Calculated properties

When VCuIn2 (P4/mmm) is calculated with PBEsol, the Debye temperature (elastic) is 335.3 K.
When CsRb₃P₂F₁₀ (Pmm2) is calculated with r2SCAN, the Debye temperature (elastic) is 188.8 K.
When FeCu3 (Cmcm) is calculated with PET-OMat-S (machine-learned potential) (remark: doubtful), the Debye temperature (elastic) is 330.7 K.
We ran PET-OMAD-S (machine-learned potential) on RuCuZn₂ (R-3m) and found that its Debye temperature (elastic) is 340.7 K.